{"formula": "Pd9Au2Zn", "sg": "P4/mmm", "xc": "hybrid DFT (HSE06)", "calculated energy gap [eV]": 0.00}